First-principles data

compound, functional, remark, result
CO2 adspecies on the Si termination of CoSi2(111), optB88-vdW//rev-vdW-DF2, the same calculation in rev-vdW-DF2 missed its lab check on binding energies, "G_ads (harmonic), 10 Pa, 200 °C 0.59 eV; G_ads (harmonic), 10 Pa, 300 °C 0.84 eV; G_ads (harmonic), 10 Pa, 400 °C 1.10 eV"
elementary step CCN* → CN* + C* on NiSi(111) with mixed Ni/Si termination, RPBE//rev-vdW-DF2, -, forward activation barrier from the adsorbed reactant 1.86 eV